DFT (PBEsol) run on Ti4SnC2Se (P-6m2), neutral V(C), 32-atom supercell finished: density of states within about 0.4 eV of the Fermi level = 0.517 states/eV per atom
CAM-B3LYP run on Au3TaSe4 (P-43m) finished: calculated widest gap near the Fermi level = 3.680 eV, calculated gap between filled and empty levels = 3.680 eV
rMS-RPBEl run on B19 MoPt, (1 1 0) surface, thickness t = 8.1 Å (remark: doubtful: it includes the strain energy of another functional's geometry) finished: surface energy = 2.9 J/m2
r2SCAN meta-GGA run on ordered InP0.625Sb0.375 (P1), As(Sb) (site 1 of 3), 1/6 substitution finished: substitution energy = -0.4 eV
HSE06 hybrid DFT run on Ir4Cu3O12 (Im-3), Mn(Cu), 1/6 substitution (remark: doubtful: the cell isn't fully relaxed) finished: substitution energy = -5.8 eV
DFT (PBEsol) run on HfZr5N6 (P-6m2), Mo substituting for Zr (site 1 of 3), 1 in 20 finished: substitution energy = 3.0 eV
r²SCAN+SOC run on AgAs2 (P21/c), Cd(Ag), 1/8 substitution finished: substitution energy = 0.2 eV
HSE06 hybrid DFT run on PdTa2Te6 (C2/m), neutral V(Te) (site 1 of 3), 27-atom supercell finished: density of states within about 0.4 eV of the Fermi level = 0.312 states/eV per atom